| crystal | system | theory | remark | electronic energy of reaction [eV] | thermodynamic driving force as ΔG of reaction at 200 °C, each gas at 1 bar [eV] | thermodynamic driving force as ΔG of reaction at 300 °C, each gas at 1 bar [eV] | thermodynamic driving force as ΔG of reaction at 400 °C, each gas at 1 bar [eV] |
|---|---|---|---|---|---|---|---|
| the reaction Co(tmeda)Cl2(g) + 5/3 Al(N(CH3)2)3(g) → CoAl(s) + 2/3 AlCl3(g) + 5 CH3NCH2(g) + 3/2 C2H4(g) + 2 HCN(g) + 9/2 H2(g) + CH4(g) | tmeda: tetramethylethylenediamine | rev-vdW-DF2 | this method missed its lab check, putting depositions too far uphill | 8.83 | -1.52 | -3.31 | -5.11 |
| reaction ZrCpCl3(g) + 99/16 [Al(CH3)2Cl]2(g) → ZrAl3(s) + 17/4 Al(CH3)2Cp(g) + 41/8 AlCl3(g) + 65/4 H2(g) | - | rev-vdW-DF2 | this method missed its lab check, putting depositions too far uphill | 18.32 | 5.48 | 3.41 | 1.34 |
| balanced reaction W(CO)6(g) + 18 H2(g) ⟶ W(s) + 6 H2O(g) + 6 CH4(g) | - | RPBE//rev-vdW-DF2 | this method missed its lab check, putting depositions too far uphill | -11.90 | -5.32 | -4.56 | -3.75 |
| the reaction Ru(CH2CHCHCH2)(CO)3(g) + 4 HCHO(g) → Ru(s) + 2 C2H2(g) + 7 CO(g) + 5 H2(g) | - | optB88-vdW//rev-vdW-DF2 | this method missed its lab check, putting depositions too far uphill | 8.31 | 1.22 | -0.01 | -1.24 |
| 5 MoI4(g) + 3 SiHCl3(g) + 3 H2(g) → Mo5Si3(s) + 10 I2(g) + 9 HCl(g) | - | RPBE//rev-vdW-DF2 | this method missed its lab check, putting depositions too far uphill | 9.73 | 5.28 | 4.40 | 3.54 |
| the reaction Cu(acac)2(g) + HCOOH(g) → Cu(s) + Hacac(g) + CH3C(CH2)OH(g) + CH2CO(g) + CO2(g) | Hacac: acetylacetone (enol), acac: acetylacetonate | RPBE//rev-vdW-DF2 | this method missed its lab check, putting depositions too far uphill | 0.26 | -1.43 | -1.75 | -2.06 |
| reaction Ni(CH2CHCH2)2(g) + H2(g) → Ni(s) + 2 CH3CHCH2(g) | - | rev-vdW-DF2 | this method missed its lab check, putting depositions too far uphill | -1.65 | -1.72 | -1.77 | -1.82 |
| the reaction Co(Me-amd)2(g) + 7 CH3CH(CH3)OH(g) → Co(s) + 7 CH3C(CH3)O(g) + 2 N2(g) + 8 CH4(g) | Me-amd: N,N'-dimethylacetamidinate | r²SCAN+rVV10//rev-vdW-DF2 | this method missed its lab check, putting depositions too far uphill | -1.86 | -9.34 | -10.68 | -12.00 |
| the reaction Pt(CH3)3Cp(g) + 23/2 O2(g) → Pt(s) + 8 CO2(g) + 7 H2O(g) | - | rev-vdW-DF2 | this method missed its lab check, putting depositions too far uphill | -49.26 | -50.14 | -50.39 | -50.65 |
| reaction Ti(CH3)2Cp2(g) + 2 SiH3CH3(g) → TiSi2(s) + 14/3 CH3CCH(g) + 14/3 H2(g) | - | rev-vdW-DF2 | this method missed its lab check, putting depositions too far uphill | 8.54 | 3.48 | 2.56 | 1.65 |
| the reaction Ir(hfac)(CO)2(g) + 3/2 HCHO(g) → Ir(s) + 2 CF3CHO(g) + 1/2 C2H4(g) + 7/2 CO(g) | hfac: hexafluoroacetylacetonate | RPBE//rev-vdW-DF2 | this method missed its lab check, putting depositions too far uphill | 2.23 | -0.82 | -1.41 | -1.98 |
| reaction Cu(acac)2(g) + 4 Al(CH3)3(g) → CuAl2(s) + 2 Al(acac)(CH3)2(g) + 8 CH3(g) | acac: acetylacetonate | optB88-vdW//rev-vdW-DF2 | this method missed its lab check, putting depositions too far uphill | 8.60 | 5.03 | 4.42 | 3.81 |
| reaction MoH2Cp2(g) + 2 SiH4(g) → MoSi2(s) + CpH(g) + 3/2 C2H4(g) + C2H2(g) + 3 H2(g) | - | r²SCAN+rVV10//rev-vdW-DF2 | this method missed its lab check, putting depositions too far uphill | 0.58 | -1.76 | -2.25 | -2.74 |
| the reaction Mo(C6H6)2(g) → Mo(s) + C6H6(g) + 3 C2H2(g) | - | r²SCAN+rVV10//rev-vdW-DF2 | this method missed its lab check, putting depositions too far uphill | 6.00 | 3.22 | 2.69 | 2.16 |
| the reaction 2 MoH2Cp2(g) + (CH3)3CNH2(g) → Mo2N(s) + 61/14 CpH(g) + 31/14 CH4(g) | - | RPBE//rev-vdW-DF2 | this method missed its lab check, putting depositions too far uphill | -0.88 | -3.72 | -4.30 | -4.85 |
| the reaction Ru(acac)3(g) + 4 Al(CH3CH(CH2)CH3)3(g) → RuAl(s) + 3 Al(CH3CH(CH2)CH3)2(acac)(g) + 6 CH3C(CH2)CH3(g) + 3 H2(g) | acac: acetylacetonate | r²SCAN+rVV10//rev-vdW-DF2 | this method missed its lab check, putting depositions too far uphill | -3.88 | -9.46 | -10.45 | -11.44 |
| reaction ZrI4(g) + 4/3 Si3H8(g) → ZrSi2(s) + 2 SiI2(g) + 16/3 H2(g), per ZrI4 consumed | - | RPBE//rev-vdW-DF2 | this method missed its lab check, putting depositions too far uphill | 2.84 | -0.07 | -0.62 | -1.16 |
| net deposition reaction 5Ti(C6H6)2(g) + 6SiH3Cl(g) = Ti5Si3(s) + 10C6H6(g) + 3SiH2Cl2(g) + 6H2(g) | - | optB88-vdW//rev-vdW-DF2 | this method missed its lab check, putting depositions too far uphill | -6.30 | -10.94 | -11.89 | -12.84 |
| reaction Ti(CH3)2Cp2(g) + 4 SiH2I2(g) → TiSi(s) + SiI4(g) + 6 C2H4(g) + 2 SiI2(g) | - | r²SCAN+rVV10//rev-vdW-DF2 | this method missed its lab check, putting depositions too far uphill | 4.35 | 1.56 | 0.93 | 0.31 |
| reaction TiCpCl3(g) + 5 Al(C2H5)3(g) → Al3Ti(s) + AlCp(g) + AlCl3(g) + 15 C2H4(g) + 15/2 H2(g) | - | rev-vdW-DF2 | this method missed its lab check, putting depositions too far uphill | 14.25 | 0.79 | -1.56 | -3.89 |
| reaction MoO2Cl2(g) + 5 N2H4(g) → MoN(s) + 7 H2(g) + 9/2 N2(g) + 2 HCl(g) + 2 H2O(g) | - | RPBE//rev-vdW-DF2 | this method missed its lab check, putting depositions too far uphill | -1.71 | -9.41 | -10.59 | -11.80 |
| reaction 3 Hf(N(CH3)2)3Cp(g) + 4 (CH3)2NNH2(g) → Hf3N4(s) + 3 CpH(g) + 3 HN(CH3)2(g) + CH3NCH2(g) + 9/2 C2H4(g) + 9 HCN(g) + 15 H2(g) | - | r²SCAN+rVV10//rev-vdW-DF2 | this method missed its lab check, putting depositions too far uphill | 18.86 | -4.58 | -8.53 | -12.50 |
| reaction 3 Rh(Me-amd)(CO)2(g) + 2 Si2H6(g) → Rh3Si4(s) + 3 CH3NCCH2(g) + 3 HCN(g) + 6 CO(g) + 21/2 H2(g) | Me-amd: N,N'-dimethylacetamidinate | r²SCAN+rVV10//rev-vdW-DF2 | this method missed its lab check, putting depositions too far uphill | 8.99 | -3.84 | -6.10 | -8.37 |
| reaction 19/2 TiSi(s) + TiCpCl3(g) → 19/4 TiSi2(s) + 5 TiC(s) + 3/4 TiCl4(g) + 5/2 H2(g) | - | r²SCAN+rVV10//rev-vdW-DF2 | this method missed its lab check, putting depositions too far uphill | -2.04 | -3.94 | -4.19 | -4.45 |